DFT results

ZrTaSe4 (P-3m1) / HSE06+D3(BJ) / N(E) within ~0.4 eV of EF: 0.284 states/eV per atom
Ca2GaAl (Cmcm), point defect Ga_Al^0, 32-atom supercell / HSE06 / N(E) within ~0.4 eV of EF: 0.459 states/eV per atom
HfNb2VO8 (Cmmm), Cl substituting for O (next to 1 Hf and 2 Nb), 1 in 16 / r2SCAN+rVV10 / N(E) within ~0.4 eV of EF: 0.174 states/eV per atom / spin polarization ratio near the Fermi energy: 94.39 % / net spin magnetisation per cell: 5 Bohr magnetons / highest spin moment of any atom: 1.904 Bohr magnetons
La5In3O (Fmmm), Ge substituting for In (9-fold site), 1 in 12 / HSE06 (remark: doubtful: the average over energy may be far from the value at the Fermi level itself, and can even change the other way) / N(E) within ~0.4 eV of EF: 0.651 states/eV per atom
ScZrF6 (Fm-3m), point defect Nb_Zr, substituted fraction x = 1/4 / r²SCAN / N(E) within ~0.4 eV of EF: 0.630 states/eV per atom
TiNb2WAl12 (Cmm2), neutral Nb-on-Al antisite (next to 8 Al, 3 Nb and 1 W), 48-atom cell / PBEsol / N(E) within ~0.4 eV of EF: 0.301 states/eV per atom
Nb13Pd3 (Amm2) / WC / N(E) within ~0.4 eV of EF: 0.914 states/eV per atom
Hf4SiC2 (P2_1/m), point defect V_Hf^0 (16-fold site), 28-atom supercell / PBEsol / N(E) within ~0.4 eV of EF: 0.443 states/eV per atom
Zr2Ir3In2 (R-3m) / PBEsol / N(E) within ~0.4 eV of EF: 0.351 states/eV per atom
Ca2NiC2 (P-3m1) / rev-vdW-DF2 / N(E) within ~0.4 eV of EF: 0.527 states/eV per atom
MgHfNi4 (F-43m), point defect V_Hf^0, 24-atom supercell / AM05 / N(E) within ~0.4 eV of EF: 0.901 states/eV per atom
Sr4SbP2 (I-42d), point defect As_Sb, substituted fraction x = 1/4 / r2SCAN+rVV10 / N(E) within ~0.4 eV of EF: 0.763 states/eV per atom
Pt2CuAl (Pmmm), point defect V_Pt^0, 32-atom supercell / r2SCAN+SOC / N(E) within ~0.4 eV of EF: 0.262 states/eV per atom
Ca2Ir4NiP3 (P-4m2) / HSEsol / N(E) within ~0.4 eV of EF: 0.414 states/eV per atom
Sc6Sb2As3Te (C2/m), point defect V_Sb^0, 36-atom supercell / vdW-DF2 / N(E) within ~0.4 eV of EF: 0.429 states/eV per atom
CaIr2In7 (I4/mmm), point defect V_Ir^0, 30-atom supercell / PBEsol / N(E) within ~0.4 eV of EF: 0.470 states/eV per atom
La2Rh3AuGa4 (P-4m2), point defect Au_La^0, 30-atom supercell / SG4 / N(E) within ~0.4 eV of EF: 0.645 states/eV per atom
LaIrCoP2 (I-4m2) / r²SCAN / N(E) within ~0.4 eV of EF: 0.595 states/eV per atom
Ti4Co7Ge3Si3 (R3m), point defect Cu_Co (12-fold site), substituted fraction x = 1/14 / HSE06 (remark: doubtful: the cells may differ in a second way, such as a distortion that only some of them made, so their differences needn't come from the stated change) / N(E) within ~0.4 eV of EF: 0.343 states/eV per atom
MgPt7Ge2Bi2 (Fmmm), Ga substituting for Ge, 1 in 4 / r²SCAN / N(E) within ~0.4 eV of EF: 0.516 states/eV per atom
Hf2AsP (P6_3/mmc), point defect As_P^0, 32-atom supercell / rVV10 / N(E) within ~0.4 eV of EF: 0.259 states/eV per atom
BaSrPdAg (F-43m) / PBEsol / N(E) within ~0.4 eV of EF: 0.518 states/eV per atom
Ag3Cu5 (P4mm), point defect Pd_Ag (site 2 of 3), substituted fraction x = 1/12 / MS1 / N(E) within ~0.4 eV of EF: 0.294 states/eV per atom
CaIr2Si (I4_1/amd) / BEEF-vdW / N(E) within ~0.4 eV of EF: 0.471 states/eV per atom